Computed values

Calculations on the ZrZn2F8(001) surface [C2/m, monoclinic] (4.3 Å film) with HSE06 yield an average nearest-neighbor distance ⟨dNN⟩ of 1.984 angstrom, a slab thickness between the outermost nuclei of 2.390 angstrom and a separation of the closest pair of atoms of 1.953 angstrom.
With LDA, we obtain for a neutral Se vacancy defect (v_Se) (next to 6 Ca) in LaCa4Se5 [I4/mmm, tetragonal] (30-atom cell, from the pure elements) (remark: doubtful: it includes the strain energy of another functional's geometry) a formation energy E_f of 4.78 eV.
Calculations on a neutral C vacancy defect (v_C) (next to 4 Nb and 2 Ta) in NbTaHfC3 [P4mm, tetragonal] (48-atom cell, from the pure elements) with r2SCAN yield a formation energy E_f of 0.47 eV.
Calculations on S at the Se position (S_Se) (site 2 of 5) in ZnCd5Se5Te [P1, triclinic] (1 in 10) with GW (G₀W₀@HSE06) yield a calculated largest spacing between adjacent energy levels near the Fermi level of 1.686 eV and a calculated ε(lowest unoccupied) − ε(highest occupied) of 1.686 eV.
With r2SCAN, we obtain for the ZnHgMg2S4(11-20) surface [P3m1, trigonal] (8.0 Å film) a calculated energy gap of 2.50 eV.
Calculations on a neutral In vacancy defect (v_In) (site 3 of 6) in a sheet of Ga2In6TeSe7 (32-atom cell) with PBEsol yield a vacuum work function of 5.41 eV.
Calculations on neutral interstitial H (H_i) in In6Au4Ba [P-6m2, hexagonal] (33-atom cell, from the pure elements) with r2SCAN yield a formation energy E_f of 0.56 eV.
With r2SCAN, we obtain for a (001) slab of Mo2Nb6Hf (about 9 Å thick (on the ordered crystal's own axes), with V for the outermost Nb) a vacuum work function of 3.76 eV.
With r2SCAN, we obtain for SnSi3CGe3 [Amm2, orthorhombic] (remark: doubtful: it includes the strain energy of another functional's geometry) a heat of formation of 0.46 eV per atom.
Calculations on Ag7MgBa2 [P-4m2, tetragonal] with HSE06 yield a DOS near EF (about ±0.4 eV) of 0.354 states/eV per atom.
With TM, we obtain for Ti2C [I41/amd] a DOS near EF (about ±0.4 eV) of 0.514 states/eV per atom.
With r2SCAN, we obtain for a neutral Sr vacancy (site 1 of 2) in Sr6SeTe5 [C2/m] (36-atom cell) a mean outward relaxation of the nearest neighbours around the defect of 0.073 angstrom and a maximum host-atom displacement of 0.214 angstrom.
With LDA, we obtain for the (110) surface of BNbO4 [F-43m] (8.1 Å film) an E_vac − E_VBM of 6.04 eV.
With rMS-RPBEl, we obtain for the (110) surface of MnFe2CoPt2 [P4mm] (3.7 Å film) a calculated energy gap of 0.00 eV.
Calculations on the (010) surface of Zr2NiCu [P21/m] (6.2 Å film) with r2SCAN+rVV10 yield a DOS near EF (about ±0.2 eV) of 0.984 states/eV per atom.
Calculations on the RhNaS2(11-20) surface [P-3m1, trigonal] (10.8 Å film) with r2SCAN+rVV10 yield an E_vac − E_CBM of 4.32 eV.